LaAuSb2 (#129) by BEEF-vdW -> single-crystal elastic constant C11 98.1 GPa, single-crystal elastic constant C12 41.0 GPa, single-crystal elastic constant C13 46.2 GPa, single-crystal elastic constant C33 76.4 GPa